DFT results

## tetragonal CuMg$_{2}$InS$_{4}$ [#121]
derived from AFQMC on cohesion (with the RPA's size correction) results
correlation part of the cohesive energy: 1.37 eV atom⁻¹

## cubic Na$_{3}$AsS$_{4}$ [#217]
derived from AFQMC on cohesion (with the RPA's size correction) results
correlation part of the cohesive energy: 1.42 eV atom⁻¹

## K2NaSb [Cmcm]
derived from AFQMC on cohesion (with the RPA's size correction) results
correlation part of the cohesive energy: 0.970 eV atom⁻¹

## monoclinic CaAl$_{2}$O$_{4}$ [#11]
derived from AFQMC on cohesion (with the RPA's size correction) results
correlation part of the cohesive energy: 1.84 eV atom⁻¹